Calculated properties

According to HSE06 hybrid DFT, an interstitial N atom (N_i) in 4H-SiC (spin magnetic moments of 0 and 1 μB in charge states +1 and 0, respectively) (remark: such values missed their lab check) has a PL band width W(0 K) for electron capture by the +1 state of 0.47 eV.
At the HSE06 hybrid DFT level, Si on N's site in wurtzite GaN (P63mc) (net spin 1 μB at charge +2 and 2 μB at charge +1, in a metastable form at charge +1) (remark: it has rearranged away from the named sites; one charge is never the lowest (negative U); the same atoms are lower as another defect; such values missed their lab check) shows a photoluminescence linewidth at 0 K for recombination of a valence-band hole with the defect in charge state +1 of 0.35 eV.
According to r2SCAN meta-GGA, a Ga substitutional on Si (Ga_Si) in α-quartz SiO2 (net spin moment: 2 μB for charge +1, 1 μB for charge 0, metastable defect configuration for charge 0) (remark: one charge would lose its carrier to a band; such values missed their lab check) has a PL band width W(0 K) for electron capture by the +1 state of 0.49 eV.
At the HISS level, Tc on Hf's site in monoclinic HfO2 (P21/c) (net spin 2 μB at charge -1 and 1 μB at charge -2) (remark: the host also self-traps holes; such values missed their lab check) shows a photoluminescence linewidth at 0 K for recombination of a valence-band hole with the defect in charge state -2 of 0.56 eV.